With ωB97M-V//r2SCAN+rVV10, we obtain for tricarbonyl(trimethylenemethane)ruthenium adsorbed on a full inhibitor layer of trimethoxy(propyl)silane (bound by Si(nPr)(OMe)3 + H* → SiC5H13O2* + CH4O; 2.5 per nm²), less one molecule per cell, on amorphous HfO2 with 6.7 OH per nm² (1.19 nm² cell) (remark: not checked against measurements; one patch of a glass that a learned potential made) a molecular adsorption energy (negative if bound) of -0.73 eV.